DFT results

formula  symmetry  theory  remark  result
Al3BN4  Cm  a learned potential, harmonic, on a structure that the potential relaxed and DFT didn't  -  lowest Γ-point optical phonon frequency from a machine-learned potential (negative if imaginary) 152 cm^-1; highest Γ-point phonon frequency without LO-TO splitting (machine-learning potential) 862 cm^-1; lowest vibrational wavenumber among modes that double the unit cell (machine-learned force field, negative when imaginary) -90 cm^-1; wavenumber of the largest imaginary mode from a machine-learned force field (written as negative, 0 if absent) -90 cm^-1; MLIP maximum phonon frequency 1074 cm^-1
Ho3O6Sc  Ia-3  HSE06, on r²SCAN+rVV10's cells  4f levels left out  derivative of the HSE06 energy gap with respect to ln V -2.75 eV; HSE06 bandgap pressure coefficient dE_g/dP 16.7 meV per GPa
ordered CuIn0.5Al0.5S2  I-4  hybrid DFT (HSE06)  -  B (HSE06) 73.5 GPa; shear modulus calculated with the HSE06 hybrid functional 31 GPa; HSE06 Young's modulus 81 GPa
magnesium germanium diphosphide  I-42d  r²SCAN+rVV10 for the defects, against the other code's G0W0 band edges  -  p-type doping limit above the G0W0 VBM 0.77 eV; n-type pinning energy below the G0W0 conduction band minimum -0.02 eV